WN (Pm-3m), bound C–vacancy pair, with the vacancy on the W site,, C coordinated by 5 W by DFT (r2SCAN) → shortest C-W distance 2.10 Å, distance of C from the nearest ideal W site (a vacated one) 2.01 Å